Simulation summary

Nd₂NF₃ in C2/m, no. 12 / r2SCAN / electron mass (along b) 1.9 m_e / electron mass (at 5° from c) 2.1 m_e / electron mass (at 5° from the normal to the bc plane) 4.2 m_e